Simulation summary

- AgBiPI in R3m, No. 160: DFT (PBEsol) G_VRH 12.37 GPa, modulus of elasticity (Hill average) 34.51 GPa, stiffness matrix element C11 82.40 GPa, stiffness matrix element C12 42.13 GPa, stiffness matrix element C13 45.21 GPa, stiffness matrix element C33 63.80 GPa
- SnSiGe2 in Cm: GFN1-xTB (tight binding) G_VRH 30.56 GPa, modulus of elasticity (Hill average) 80.23 GPa, isotropic Poisson ratio (VRH) 0.313, empirical Vickers hardness estimate 4.614 GPa, polycrystalline P-wave velocity 4.833 km s⁻¹, polycrystalline transverse sound velocity 2.522 km s⁻¹
- Li₆La₂C₂SeS in Cm, No. 8: PET-MAD-S 1.6+D3(BJ) (machine-learned potential) G_VRH 46.92 GPa, modulus of elasticity (Hill average) 113.5 GPa, highest Gamma-point phonon wavenumber of the calculated cell 553.4 cm⁻¹, enthalpy of mixing ΔH_mix from the P3m1 end members Li₃LaCS and Li₃LaCSe 2.486 meV per atom
- WMo₂S₃Se₃ in Cm, No. 8: PET-OMAD-S+D3(BJ) (machine-learned potential) G_VRH 47.72 GPa, modulus of elasticity (Hill average) 117.7 GPa, isotropic Poisson ratio (VRH) 0.233
- CuAu-ordered GaAs₀.₅P₀.₅ in P-4m2, No. 115: GFN1-xTB (tight binding) G_VRH 32.38 GPa, modulus of elasticity (Hill average) 82.89 GPa, enthalpy of mixing ΔH_mix from the F-43m end members GaAs and GaP -20.54 meV per atom, isotropic Poisson ratio (VRH) 0.280, polycrystalline P-wave velocity 4.911 km s⁻¹, polycrystalline transverse sound velocity 2.714 km s⁻¹
- Ba₃CdO₄ in Pm-3m, No. 221: DFT (PBE) G_VRH 35.64 GPa, modulus of elasticity (Hill average) 91.65 GPa, isotropic Poisson ratio (VRH) 0.286, polycrystalline P-wave velocity 4.455 km s⁻¹, polycrystalline transverse sound velocity 2.440 km s⁻¹, elastic-constant Debye temperature T_D 296.4 K
- ordered Sn₀.₅Ge₀.₅O₂ in Cmmm, No. 65: DFT (PBE) G_VRH 98.89 GPa, modulus of elasticity (Hill average) 252.4 GPa
- NbHf₂VO₈ in C222, No. 21: MACE-MPA-0 (machine-learned potential) G_VRH 38.48 GPa, modulus of elasticity (Hill average) 106.2 GPa, highest Gamma-point phonon wavenumber of the calculated cell 724.8 cm⁻¹, isotropic Poisson ratio (VRH) 0.380, polycrystalline P-wave velocity 5.583 km s⁻¹, polycrystalline transverse sound velocity 2.457 km s⁻¹